Crystal	Space group	System	Theory	Remark	Computed band-gap energy [eV]
SrCaMg4Ag8	P4/mmm	-	r²SCAN+D4	-	0.0
potassium manganese trichloride	P21/m	(010) face, 7.8-Å-thick slab	r²SCAN	not the ground state	3.4
Hf4SbAs2P	P-6m2	(11-20) surface, 3.8 Å film	r²SCAN	-	0.0
Nb2Ir2In	P4/mbm	(100) face, 11.5-Å-thick slab	r²SCAN+D3(BJ)+SOC	-	0.0
RhBiS	P213	-	PBE0	-	1.6
RhAg3Zn4	P4/mmm	(110) face, 4.3-Å-thick slab	r²SCAN	-	0.0
ScPtSn	P-62m	-	HSE	-	0.0
MgZr2Au3	P4/mmm	-	r²SCAN+D3(BJ)	-	0.0